r2SCAN+rVV10 gives the etch step CH3Cl(g) → CH3 (on 1 Sb) + Cl (on 1 Ga) (CH3Cl breaking its C-Cl bond) on GaSb(110) (clean surface) (1.58 nm² cell) (remark: charges from the smooth valence density) a Bader effective charge of the reacting Ga atom at the reaction's saddle point of 0.51 e, a Bader effective charge of the reacting C atom at the reaction's saddle point of -0.16 e and a Bader effective charge of the reacting Cl atom at the reaction's saddle point of -0.46 e.
r2SCAN+rVV10 gives the reaction Zn(CH3)2(g) → ZnCH3* + CH3* (dissociative adsorption; ZnCH3 goes to the As atom and CH3 to the Ga atom) at two top atoms that face each other across a trough (bare Ga and bare As) on bare GaAs(110) surface (1.35 nm² cell) a Bader partial charge of the reacting gallium atom at the transition state of 0.82 e, a Bader partial charge of the reacting arsenic atom at the transition state of -0.77 e, a Bader partial charge of the reacting zinc atom at the transition state of 0.82 e and a Bader partial charge of the reacting carbon atom at the transition state of -0.56 e.
r2SCAN+rVV10 gives the reaction O-H* + O-Ga(OH)2* → (O)2Ga(OH)* + H2O (condensation; following O-H* + GaMe3 → O-GaMe2* + CH4 and then O-GaMe2* + H2O → O-GaMe(OH)* + CH4 and then O-GaMe(OH)* + H2O → O-Ga(OH)2* + CH4; the grafted Ga is bonded to one O and one OH of the surface) on β-Ga2O3(010), hydroxylated, terminal OH 5.8 nm⁻², bridging OH 5.8 nm⁻² (1.37 nm² cell) a Bader partial charge of the reacting gallium atom at the transition state of 2.01 e.